Q: What does HSE06 give for MnNiS4 (C2/m)?
A: The net magnetic moment is 0.46 μB per atom.

Q: What does r²SCAN give for a (11-20) surface slab of PtFeO2 (about 8 Å thick (on the ordered crystal's own axes), with Cr for the outermost Fe)?
A: The net magnetic moment is 0.69 μB per atom.

Q: What does r²SCAN give for a trigonal MgSnCoF6(11-20) slab (P312, #149) (5.3 Å film)?
A: The net magnetic moment is 0.33 μB per atom.

Q: What does PBEsol+U give for monoclinic GdSbO4 (P2/c, #13)?
A: The net magnetic moment is 1.17 μB per atom.

Task: estimate the HSE06 result for triclinic La4CoNi3O10 (P-1, #2).
Answer: net magnetic moment 0.28 μB per atom

Task: estimate the PBEsol+SOC result for a tetragonal Co2NiAl(100) slab (I-4m2, #119) (3.6 Å film).
Answer: net magnetic moment 0.82 μB per atom

Task: estimate the PBEsol result for monoclinic Fe3In4 (C2/m, #12).
Answer: net magnetic moment 0.91 μB per atom

Task: estimate the vdW-DF-cx result for a (0001) surface slab of Mn2Ga2Si (about 10 Å thick (on the ordered crystal's own axes), with Al for the outermost Ga).
Answer: net magnetic moment 0.70 μB per atom

Q: What does HSE06 give for a tetragonal Ir2Co3(110) slab (I4/mmm, #139) (3.7 Å film)?
A: The net magnetic moment is 1.72 μB per atom.

Task: estimate the r²SCAN result for a (001) surface slab of Co2Ni (about 10 Å thick ({100} on the underlying cubic axes), with Rh for the outermost Co).
Answer: net magnetic moment 1.37 μB per atom

Task: estimate the HSE06 result for tetragonal IrPdCo2Si2 (P4mm, #99).
Answer: net magnetic moment 0.50 μB per atom

Task: estimate the r²SCAN result for a (110) surface slab of Co5Pt4 (about 11 Å thick ({100} on the underlying cubic axes)).
Answer: net magnetic moment 1.29 μB per atom

Q: What does r²SCAN give for a (100) surface slab of PdNi4 (about 7 Å thick ({211} on the underlying cubic axes), with Pt for the outermost Ni)?
A: The net magnetic moment is 0.64 μB per atom.

Q: What does rev-vdW-DF2+SOC give for rhombohedral Tl2InTiCl6 (R-3, #148)?
A: The net magnetic moment is 0.10 μB per atom.

Q: What does HISS give for scheelite-type uranium(IV) silicate?
A: The net magnetic moment is 0.33 μB per atom.

Task: estimate the TM result for a (001) film of Ni4ZnO5 (about 7 Å thick ({110} on the underlying cubic axes)) (remark: not the ground state).
Answer: net magnetic moment 0.68 μB per atom